Simulation summary

Q: What does PBE0-D3(BJ)/SMD//B3LYP-D4 give for the aqueous oxidation of the Si-Si bond of Si(OH)3-Si(SiH3)2GeH3 (a cluster model of SiGe) by HO2⁻ (3 further explicit waters, etchant at 1 mol/L, multistep oxidation) (remark: this method missed its lab check; the change with temperature is unreliable)?
A: The log10 of the Eyring rate per bond in s⁻¹ (80 °C, 1 mol/L of etchant) is 6.1.

Task: estimate the HSE06 result for substitutional Zr on the Al site paired with substitutional Zn on the Al site (ZrAl–ZnAl) in α-Al2O3 (charge +1, spin 1/2, about C1 symmetry, nucleus: Zn with 5 O at 1.88 to 2.23 Å, part of the defect, 2.41 Å from the atom with the most spin) (remark: the isotropic part lacks core polarization).
Answer: isotropic ⁶⁷Zn hyperfine coupling a -17.6 MHz and axial ⁶⁷Zn hyperfine coupling b (A∥ = a + 2b) 3.18 MHz

Task: estimate the transition-state theory on rev-vdW-DF2//r2SCAN+rVV10 result for the reaction Si-H* + Pt(acac)2 → Si-Pt(acac)* + Hacac (ligand exchange on a hydrogen-ended surface) on Si(100)-2×1 slab with the dangling bond of every dimer atom saturated by one H (1.18 nm² cell) (remark: not checked against measurements; a higher saddle may lie on the way; crowded by its periodic images).
Answer: log10 of the rate constant of crossing the barrier in s⁻¹ (from the adsorbed state, 100 °C) -1.4, log10 of the rate constant of crossing the barrier in s⁻¹ (from the adsorbed state, 200 °C) 1.6, log10 of the rate constant of crossing the barrier in s⁻¹ (from the adsorbed state, 300 °C) 3.6 and log10 of the rate constant of crossing the barrier in s⁻¹ (from the adsorbed state, 400 °C) 5.0

Q: What does rev-vdW-DF2 give for the band of the symmetric Ir-O stretch of OH bonded to two Ir (one mode per cell) at the reacting site after the step Ru(EtCp)2 → C14H17Ru* + H* (Ru(EtCp)2 dissociates at a C-H bond of an ethyl's CH3) on Ir(111) with 0.25 ML of O in fcc hollows, (2×2) (1.0 nm² cell) (remark: such values missed their lab check in r2SCAN+rVV10; the product may have lower forms)?
A: The harmonic wavenumber is 404 cm-1.

Q: What does HSE06 at r2SCAN's lattice give for S on N's site next to Si on Al's site in wurtzite AlN in P63mc (charge +1, Cs symmetry, atom: the defect's Si, with 3 N and 1 S as neighbours)?
A: The single-atom (Einstein) wavenumber (stiffest axis, with all other atoms held) is 560 cm-1.

Q: What does optB88-vdW on rev-vdW-DF2 geometries give for an ordered monolayer of the carboxylic acid C7H5F9O2 (R-COOH → RCOO* + ½ H2, R = 1H,1H,2H,2H-perfluorohexyl) on bare Mo(110) substrate (3.58 molecules per nm², 1 per cell) (remark: this kind of calculation missed its lab check; such changes were mostly too negative; noisy by about 0.05 eV; a carboxylate has bent over, and binds through its carbon too)?
A: The change in work function on coating is 0.87 eV.

Q: What does r2SCAN-D4/SMD//B3LYP-D4 give for the aqueous cleavage of the Si-O bond of SiF3-OAl(OH)3⁻ (a cluster model of a silicate of Al) by water (helped by H3PO4) (3 further explicit waters, etchant at 1 mol/L, associative path) (remark: this method missed its lab check; in ωB97M-V/SMD it lies below a neighboring minimum, so is no barrier from that side; includes the metal's uptake of water; the metal may hold too few waters; forms with a further bridge, which can be much lower, were left out)?
A: The Gibbs energy of the fourth transition state relative to the separated reactants (H transfer, 25 °C) is -19.4 kJ/mol.

Q: What does LAK on r2SCAN geometries give for BAs:Si (F-43m, [Si] = 1.1×10²¹ cm⁻³, 3.12% of the As sublattice) (periodic array of neutral dopants, at the undoped r2SCAN lattice, no spin-orbit coupling) (remark: the same calculation in HSE06 missed its lab check)?
A: The optical effective mass of the holes is 0.363 m_e and the unscreened plasma energy is 2.08 eV.

Task: estimate the ωB97X-D3(BJ) result for an intermediate in the gas-phase protonolysis reaction SiCl(CH3)3 + PH3 → CH3Si(CH3)2PH2 + HCl (singlet, whose only reacting bonds are the old H-P and the new Si-P).
Answer: H-Cl distance (bond that the reaction forms) 2.65 Å and H-Cl Mayer bond order (bond that the reaction forms) 0.00

Q: What does r2SCAN with half a core hole give for an O atom (neighbours Ga at 1.90 Å (which has 6 O), Ga at 1.93 Å (5 O), In at 2.06 Å (6 O)) in a-InGaO (In:Ga = 2:1) (defect-free, quenched sample 2, 1 eV broadening, energy scale calibrated to ZnO's measured peak) (remark: such values missed their lab check; a learned potential made the glass)?
A: The onset of the O K-edge absorption (where the cross-section reaches 0.25 Mb) is 532.05 eV, the centroid of the O K-edge absorption (over 528 to 548 eV) is 539.38 eV, the peak energy of the O K-edge absorption (1st of 3 peaks) is 534.4 eV, the peak energy of the O K-edge absorption (2nd of 3 peaks) is 538.0 eV and the peak energy of the O K-edge absorption (3rd of 3 peaks) is 541.9 eV.

Q: What does HISS give for interstitial O at the interface between SiO2 and Si0.5Ge0.5(001) strained to the Si lattice (2.4 Å into the amorphous SiO2 from interface 1, bonded to 2 Si at charge 0, bonded to 2 Si at charge -2, Fermi level at the VBM of Si0.5Ge0.5, against O2 molecules) (remark: one site in one model; the defect moves or rebonds away from this site; not checked against measurements)?
A: The formation energy (charge 0) is 1.24 eV.

Q: What does r2SCAN molecular dynamics give for one impact of a neutral 50 eV Ar atom on clean (0001) surface of ruthenium (incident along the normal, aimed at a point 0.1 Å from the middle of the widest gap between the top atoms, on a line that passes 1.46 Å from Ru at the top and 1.58 Å from Ru at the top, slab at 0 K) (remark: one trajectory, not a mean)?
A: The kinetic energy of the reflected Ar is 5.07 eV, the share of its energy that the reflected Ar keeps is 10.1 %, the exit angle of the reflected Ar (from the normal) is 2 degrees and the scattering angle of the reflected Ar (from its incident direction) is 178 degrees.

Q: What does r2SCAN ΔSCF on HSE06 geometries give for an O atom (bonded to 3 Al at 1.80 to 1.86 Å; 4.1 Å from the defect's centre; 2.8 Å into the amorphous Al2O3 from the interface) at interstitial H (charge -1; 0.1 Å into the amorphous HfO2 from the interface) in a stack of amorphous HfO2 on amorphous Al2O3 (remark: atoms' shifts narrowly missed their lab check; one small model of the interface; includes a wider rearrangement of the stack)?
A: The core-level O 1s binding-energy shift (relative to the mean line inside the amorphous Al2O3 without the defect) is -0.34 eV.

Task: estimate the r2SCAN+rVV10 result for a gain peak (mostly the C-C stretch of CH bonded to two C and Hf) in the infrared difference spectrum (after less before, reacting groups only, field normal to the surface, 20 cm-1 line width) of the step O-H* + Hf(MeCp)2Me(OMe) → O-Hf(MeCp)Me(OMe)* + MeCpH on hydroxylated (101) face of α-cristobalite SiO2 with 4.9 OH nm⁻² present as single silanols (1.6 nm² cell) (remark: not checked against measurements; the product may have lower forms).
Answer: infrared intensity gained (per cell, as that of one line of the same height) 2.4 km/mol

Task: estimate the PBEsol on HSE06 geometries result for F on O's site next to N on O's site in HfO2 in Pca21 (charge -1, spin 1/2, on the O site with 3 Hf at a mean 2.10 Å and the O site with 4 Hf at a mean 2.18 Å, about C1 symmetry, nucleus: Hf with 6 O at 2.07 to 2.42 Å and 1 F at 2.15 Å, with the most spin) (remark: this charge is never the stable one; the electron may be partly the host's own).
Answer: net spin on the atom (in its Voronoi cell) 0.227 electrons

Q: What does r2SCAN+rVV10 give for the band of the Ga-O stretch of OH bonded to Ga (the higher in wavenumber of 2 such; one mode per cell) at the reacting site before the step O-H* + O-AlMe2* → (O)2AlMe* + CH4 (earlier: AlMe3 monomer binds at O-H and loses Me as CH4) on a-InGaZnO4 with 6.9 surface OH sites per nm² (1.2 nm² cell) (remark: one small patch, and a learned potential made the glass)?
A: The mean length of the stretching bonds is 1.792 Å.

Task: estimate the r2SCAN result for cubic zirconium nitride ZrN in Fm-3m (under a constant hydrostatic pressure of 4 GPa, in tension along [111], other stresses relaxed, stress and strain counted from the hydrostatic state) (remark: not checked against measurements; approximate; only a few wavevectors were tested).
Answer: true stress at the first instability (by a soft phonon) 64.3 GPa and engineering tensile strain at the first instability 20.1 %

Task: estimate the HSE06 on r2SCAN geometries result for a hydroxyl's H at interstitial H (charge -1; with two electrons trapped on metals) in a-InZnO (In:Zn = 1:1) (remark: such values missed their lab check, which had only other elements; a learned potential made the glass; most sites may ionize in a larger cell; some sites aren't minima in HSE06; most sites include a lasting rearrangement of the glass; most sites are probably less stable than at charge +1).
Answer: size of the quadrupole coupling C_Q of ²H (mean over 30 sites) 0.233 MHz, size of the quadrupole coupling C_Q of ²H (lowest of 30 sites) 0.130 MHz, size of the quadrupole coupling C_Q of ²H (highest of 30 sites) 0.294 MHz, scatter (1σ) of the size of the quadrupole coupling C_Q of ²H (over 30 sites) 0.051 MHz, size of the quadrupole coupling C_Q of ²H (mean over the 4 sites where its O is bonded to 2 In) 0.235 MHz and size of the quadrupole coupling C_Q of ²H (mean over the 8 sites where its O is bonded to 2 In and 1 Zn) 0.219 MHz

Task: estimate the r2SCAN+rVV10 result for a shorted capacitor of polar (Pca21) HfO2 (001) between W(110) electrodes (8 cation planes thick, bcc W strained to fit the film, abrupt single-domain model, polarization counted from cubic fluorite, with 1/2 O added for each outermost cation at its top interface, polarized away from the top interface, at the interface that the polarization points toward) (remark: not checked against measurements).
Answer: areal density of contacts from the film's O to the electrode's W 8.9 per nm², shortest length of contacts from the film's O to the electrode's W 2.02 Å, mean length of contacts from the film's O to the electrode's W 2.10 Å, areal density of contacts from the film's Hf to the electrode's W 29.3 per nm², shortest length of contacts from the film's Hf to the electrode's W 2.81 Å and mean length of contacts from the film's Hf to the electrode's W 3.24 Å

Task: estimate the r2SCAN+rVV10 result for non-polar orthorhombic (Pbcn) HfO2 with Ba on 3.12% of the cation sites and Ta on 6.25% of the cation sites (stress-free, one quasi-random Hf29Ta2BaO64 cell).
Answer: mean Bader charge of Ta 3.05 e, mean Bader charge of Hf 2.73 e, mean Bader charge of Ba 1.56 e and mean Bader charge of O -1.36 e

Q: What does r2SCAN+rVV10 give for a shorted capacitor with a tetragonal BaTiO3 (001) ferroelectric layer (P4mm) on SrRuO3(001) and under SrMoO3(001), each electrode SrO-terminated at the film (17 cation planes thick, ending in TiO2, cubic perovskite SrRuO3 and cubic perovskite SrMoO3 strained to fit the film, abrupt single-domain model, polarized away from the top interface, planes counted from the interface that the polarization points away from) (remark: not checked against measurements)?
A: The mean cation Bader charge in cation plane 7 is 2.29 e, the mean cation Bader charge in cation plane 8 is 1.56 e, the mean cation Bader charge in cation plane 9 is 2.29 e, the mean cation Bader charge in cation plane 10 is 1.56 e, the mean cation Bader charge in cation plane 11 is 2.29 e and the mean cation Bader charge in cation plane 12 is 1.56 e.

Q: What does PBEsol on r2SCAN geometries give for dissolved Ga in hexagonal molybdenum carbide MoC in P-6m2 (rich limits set by the pure elements or spontaneous vacancies, ignoring other compounds) (remark: the same calculation in r2SCAN missed its lab check; this route is in doubt)?
A: The equilibrium activation energy of diffusion by Mo vacancies, from its most stable site (Mo-rich) is 8.70 eV and the equilibrium activation energy of diffusion by Mo vacancies, from its most stable site (C-rich) is 8.25 eV.

Q: What does TASK on r2SCAN geometries give for substitutionally Hf-doped MgZnO2 (Pmc21, 12.5% of Mg sites, 2.6×10²¹ cm⁻³) (ordered alloy, periodic array of neutral dopants, at the undoped r2SCAN lattice, site symmetry m, no spin-orbit coupling) (remark: not checked against measurements; the host is distorted throughout the cell)?
A: The computed mean energy of the second-lowest impurity band in the gap (above the valence band edge) is 3.38 eV, the computed bottom of the second-lowest impurity band in the gap (above the valence band edge) is 2.86 eV, the computed top of the second-lowest impurity band in the gap (above the valence band edge) is 3.57 eV, the filling of the second-lowest impurity band in the gap is 100 %, the share on Hf of the second-lowest impurity band in the gap is 16 % and the share on Hf's neighbors of the second-lowest impurity band in the gap is 17 %.

Task: estimate the r2SCAN+rVV10 result for a shorted capacitor of wurtzite ZnO (0001) between N-ended TiN(111) electrodes (8 cation planes thick, rock-salt TiN strained to fit the film, single domain, planes counted from the interface that the polarization points away from) (remark: not checked against measurements; an electrode reconstructed; an interface reacted).
Answer: out-of-plane polar cation-anion offset in cation plane 1 0.54 Å, out-of-plane polar cation-anion offset in cation plane 2 0.60 Å, out-of-plane polar cation-anion offset in cation plane 3 0.61 Å, out-of-plane polar cation-anion offset in cation plane 4 0.62 Å, out-of-plane polar cation-anion offset in cation plane 5 0.62 Å and out-of-plane polar cation-anion offset in cation plane 6 0.62 Å